formula & space group & case & method & remark & result \\
\hline
Al3Os2 & #139 & O at a vacancy of Os near Os on Al's site, replacing one 2a Al atom & DFT-r2SCAN & it's magnetic in only some functionals & defect relaxation volume (245-site supercell) 1.9 Å^3; shortest defect–Al distance 1.78 Å; net atomic charge of the O defect atom from Bader analysis -1.91 e \\
copper & #225 & cleavage along a (111) plane doped with Ru at Cu sites, 9.04 Ru atoms/nm² (1 per 2 primitive surface cells), charge-neutral supercell, cleaved between atomic layers 2.06 Å apart & RPBE on rescaled r2SCAN geometries & not checked against measurements & Griffith work of fracture after relaxation (both fracture surfaces together) 2.63 J/m^2 \\
aq. H2O2 oxidation of AlCl2(H2O)-AsH2 (Al-As bond, AlAs cluster model) & - & extra explicit H2O: 3, etchant: 1 mol/L, reaction type: multistep oxidation & r2SCAN-D4/SMD//B3LYP-D4 & this method missed its lab check; B3LYP-D4 and ωB97M-V disagree, so the saddle may be misplaced; the metal has fewer neighbors than in many solids, so may react far more easily than its film; the metal may hold too few waters; ωB97M-V's barriers on metals are below measured ones & largest free energy barrier at 25 °C measured from the reactants or any preceding minimum 37.4 kJ/mol; decadic logarithm of the Eyring–Polanyi rate per bond in s⁻¹ at 25 °C with etchant at 1 mol dm⁻³ 6.2 \\
a-InGaZnO (In:Ga:Zn = 2:1:1) & - & undefected & r2SCAN with semicore states & such values missed their lab check; a learned potential made the glass & maximum mean magnitude of the ⁶⁷Zn nuclear quadrupole coupling constant C_Q over 8 quenched samples 26.7 MHz; 1σ sample-to-sample spread in the mean absolute ⁶⁷Zn quadrupolar coupling constant C_Q across 8 quenched samples 2.2 MHz; mean size of the quadrupole coupling C_Q of ⁷¹Ga, mean over 8 quenched samples 17.5 MHz; mean size of the quadrupole coupling C_Q of ⁷¹Ga, lowest of 8 quenched samples 15.2 MHz; mean size of the quadrupole coupling C_Q of ⁷¹Ga, highest of 8 quenched samples 19.1 MHz; 1σ spread in mean magnitude of C_Q for ⁷¹Ga between 8 independently quenched samples 1.3 MHz \\